Calculated properties

According to PBE+U, MnB3O6 (Ibam) has a magnetic moment per atom of 0.40 μB per atom.

At the LAK level, MnCo intermetallic (P4/mmm) shows a magnetic moment per atom of 0.89 μB per atom.

According to vdW-DF-cx, Mn2NiGaN (P4/mmm) (+3.6% shear strain between [001] and [100]) has a magnetic moment per atom of 0.63 μB per atom.

At the DFT-PBEsol level, TiTaO4 (Cmmm) (at 10 GPa) shows a magnetic moment per atom of 0.00 μB per atom.

According to DFT-PBEsol, silver indium iron telluride (AgInFe2Te4) (I-42m) (+1.5% biaxial strain parallel to (001)) has a magnetic moment per atom of 0.00 μB per atom.

At the AM05 level, TiV2NbO8 (Cmm2) (-1% uniaxial strain along [001]) shows a magnetic moment per atom of 0.25 μB per atom.

According to DFT-PBEsol, FeCo3 (C2/m) has a magnetic moment per atom of 1.89 μB per atom.

According to DFT-PBE, FePdAgIn (F-43m) (at 4 GPa) has a magnetic moment per atom of 0.78 μB per atom.

At the PW91 level, titanium chromium oxide (TiCrO4) (Pmn21) shows a magnetic moment per atom of 0.33 μB per atom.

At the PBEsol+U level, ilmenite-type SnMnO3 (R-3) (under an applied pressure of 5 GPa) shows a magnetic moment per atom of 0.00 μB per atom.

At the DFT-PBEsol level, MnFeNi2 intermetallic (Pmmm) (-2% biaxial strain parallel to (001)) shows a magnetic moment per atom of 0.00 μB per atom.

At the DFT-r2SCAN level, lithium chromium oxide (LiCr3O8) (Pnnm) (remark: not the ground state) shows a magnetic moment per atom of 0.25 μB per atom.